DFT results

1. ScTiO (P4/nmm): r²SCAN+DMFT at 600 K with no U on the anions, paramagnetic, from the conductivity under 0.5 eV DMFT plasma energy from the partial conductivity sum rule with a cutoff of 0.5 eV 4.20 eV
2. monoclinic CoSe4Ti2 (C2/m), j: 0.57, double counting: fixed, bands: r2scan, kelvin: 600, wavelength: 5000: r²SCAN+DMFT at 600 K with J = 0.57 eV, no U on the anions and a fixed double counting, paramagnetic, from the conductivity under 0.5 eV DMFT plasma energy from the partial conductivity sum rule with a cutoff of 0.5 eV 2.66 eV
3. rhombohedral Co3Dy2Fe (R-3m): r²SCAN+DMFT at 600 K with a fixed double counting, paramagnetic, from the conductivity under 0.5 eV DMFT plasma energy from the partial conductivity sum rule with a cutoff of 0.5 eV 4.28 eV
4. tetragonal Bi2CrTi4 (I4/mcm), double counting: fixed, kelvin: 600, wavelength: 365: r²SCAN+DMFT at 600 K with a fixed double counting, paramagnetic, from the conductivity under 0.5 eV DMFT plasma energy from the partial conductivity sum rule with a cutoff of 0.5 eV 2.25 eV
5. trigonal CN2Ti3 (P-3m1), double counting: following, bands: r2scan, kelvin: 600, wavelength: 5000: r²SCAN+DMFT at 600 K with no U on the anions, paramagnetic, from the conductivity under 0.5 eV DMFT plasma energy from the partial conductivity sum rule with a cutoff of 0.5 eV 6.28 eV
6. trigonal Co8H (P-3m1): r²SCAN+DMFT at 600 K with a fixed double counting, paramagnetic, from the conductivity under 0.5 eV DMFT plasma energy from the partial conductivity sum rule with a cutoff of 0.5 eV 6.12 eV
7. Mn3Fe (Pmmm): r²SCAN+DMFT at 600 K with a fixed double counting, paramagnetic, from the conductivity under 0.5 eV DMFT plasma energy from the partial conductivity sum rule with a cutoff of 0.5 eV 4.67 eV
8. Ni3AlO6 (P21/m), double counting: fixed, bands: r2scan, kelvin: 600, wavelength: 5000: r²SCAN+DMFT at 600 K with no U on the anions and a fixed double counting, paramagnetic, from the conductivity under 0.5 eV (remark: as a metal, which may be false) DMFT plasma energy from the partial conductivity sum rule with a cutoff of 0.5 eV 1.34 eV
9. tetragonal FeGe2LaRh (I-4m2): r²SCAN+DMFT at 600 K with a fixed double counting, paramagnetic, from the conductivity under 0.5 eV DMFT plasma energy from the partial conductivity sum rule with a cutoff of 0.5 eV 3.60 eV
10. Dy2Fe14Al3 (R-3m): r²SCAN+DMFT at 600 K with a fixed double counting, paramagnetic, from the conductivity under 0.5 eV DMFT plasma energy from the partial conductivity sum rule with a cutoff of 0.5 eV 4.02 eV
11. CrB-type CoY (Cmcm): r²SCAN+DMFT at 600 K with a fixed double counting, paramagnetic, from the conductivity under 0.5 eV DMFT plasma energy from the partial conductivity sum rule with a cutoff of 0.5 eV 3.40 eV
12. rhombohedral NOTi3 (R3c): r²SCAN+DMFT at 600 K with no U on the anions, paramagnetic, from the conductivity under 0.5 eV DMFT plasma energy from the partial conductivity sum rule with a cutoff of 0.5 eV 3.47 eV
13. L21 MnNi2Sb: r²SCAN+DMFT at 600 K with no U on the anions and a fixed double counting, paramagnetic, from the conductivity under 0.5 eV DMFT plasma energy from the partial conductivity sum rule with a cutoff of 0.5 eV 3.82 eV
14. B2 MnNi: r²SCAN+DMFT at 600 K with a fixed double counting, paramagnetic, from the conductivity under 0.5 eV DMFT plasma energy from the partial conductivity sum rule with a cutoff of 0.5 eV 4.13 eV
15. delta′-NTi2 (I4_1/amd): r²SCAN+DMFT at 600 K with no U on the anions, paramagnetic, from the conductivity under 0.5 eV DMFT plasma energy from the partial conductivity sum rule with a cutoff of 0.5 eV 3.53 eV
16. ThFe2Ge2 (I4/mmm): r²SCAN+DMFT at 600 K with a fixed double counting, paramagnetic, from the conductivity under 0.5 eV DMFT plasma energy from the partial conductivity sum rule with a cutoff of 0.5 eV 3.35 eV
17. triclinic N9ScTi9 (P-1): r²SCAN+DMFT at 600 K with no U on the anions, paramagnetic, from the conductivity under 0.5 eV DMFT plasma energy from the partial conductivity sum rule with a cutoff of 0.5 eV 4.79 eV